crystal & space group & method & remark & energy of mixing ΔE$_{mix}$ (reference states: GeSi$_2$C$_3$ and GeSn$_2$C$_3$, both in space group Cm) [meV per atom] \\
\hline
GeSnSiC3 & P1 & DFT-r2SCAN & doubtful: the cell and its end members may not have kept one structure & 83.10 \\